With r²SCAN-D4//ωB97X-D3(BJ), we obtain for gaseous VCp (name: (cyclopentadienyl)vanadium) (remark: the triplet is spin-contaminated, so the true gap may differ much) an electronic energy of the triplet relative to the quintet of 0.54 eV. With PBE0-D3(BJ)//ωB97X-D3(BJ), we obtain for gaseous OsI3⁻ (quintet, anion of: osmium triiodide) an electronic energy of the triplet relative to the quintet of 0.52 eV. Calculations on gaseous FeI2(CO)2 (name: dicarbonyldiiodoiron) with r²SCAN-D4//ωB97X-D3(BJ) (remark: a ground state's spin is unsure) yield an electronic energy of the triplet relative to the quintet of -0.05 eV. With PBE0-D3(BJ)//ωB97X-D3(BJ), we obtain for gaseous CoCl2(NCMe)⁺ (quintet, cation of: (acetonitrile)dichlorocobalt) (remark: the triplet is spin-contaminated, so the true gap may differ much) an electronic energy of the triplet relative to the quintet of 0.50 eV. Calculations on gaseous V(NMe2) (name: (dimethylamido)vanadium) with PBE0-D3(BJ)//ωB97X-D3(BJ) (remark: the triplet is spin-contaminated, so the true gap may differ much) yield an electronic energy of the triplet relative to the quintet of 0.69 eV. With ωB97M-V//ωB97X-D3(BJ), we obtain for gaseous CrOF⁻ (quintet, anion of: fluorooxochromium) an electronic energy of the triplet relative to the quintet of 0.22 eV. With PBE0-D3(BJ)//ωB97X-D3(BJ), we obtain for gaseous MoCl2(OH)⁻ (quintet, anion of: dichloro(hydroxo)molybdenum) an electronic energy of the triplet relative to the quintet of 0.61 eV. With r²SCAN-D4//ωB97X-D3(BJ), we obtain for gaseous FeOCl⁺ (quintet, cation of: chlorooxoiron) (remark: the triplet is spin-contaminated, so the true gap may differ much) an electronic energy of the triplet relative to the quintet of 0.64 eV. With ωB97M-V//ωB97X-D3(BJ), we obtain for gaseous RhCl2⁺ (quintet, cation of: rhodium dichloride) (remark: a ground state's spin is unsure) an electronic energy of the triplet relative to the quintet of -0.05 eV. Calculations on gaseous MoCp(CO)⁻ (quintet, anion of: carbonyl(cyclopentadienyl)molybdenum) with r²SCAN-D4//ωB97X-D3(BJ) (remark: a ground state's spin is unsure) yield an electronic energy of the triplet relative to the quintet of 0.03 eV. With ωB97M-V//ωB97X-D3(BJ), we obtain for gaseous IrClBr⁺ (quintet, cation of: bromochloroiridium) (remark: a ground state's spin is unsure) an electronic energy of the triplet relative to the quintet of 0.12 eV. With PBE0-D3(BJ)//ωB97X-D3(BJ), we obtain for gaseous Nb(NH2) (name: amidoniobium) (remark: the triplet is spin-contaminated, so the true gap may differ much) an electronic energy of the triplet relative to the quintet of 0.59 eV. Calculations on gaseous OsS (name: osmium monosulfide) with PBE0-D3(BJ)//ωB97X-D3(BJ) (remark: the triplet is spin-contaminated, so the true gap may differ much) yield an electronic energy of the triplet relative to the quintet of 0.41 eV. Calculations on gaseous FeI(CO)3⁺ (quintet, cation of: tricarbonyliodoiron) with PBE0-D3(BJ)//ωB97X-D3(BJ) (remark: a ground state's spin is unsure) yield an electronic energy of the triplet relative to the quintet of 0.20 eV. With PBE0-D3(BJ)//ωB97X-D3(BJ), we obtain for gaseous V(OMe) (name: methoxovanadium) (remark: the triplet is spin-contaminated, so the true gap may differ much) an electronic energy of the triplet relative to the quintet of 0.63 eV. Calculations on gaseous Mo(allyl)⁻ (quintet, anion of: (allyl)molybdenum) with r²SCAN-D4//ωB97X-D3(BJ) (remark: the triplet is spin-contaminated, so the true gap may differ much; a ground state's spin is unsure) yield an electronic energy of the triplet relative to the quintet of 0.15 eV.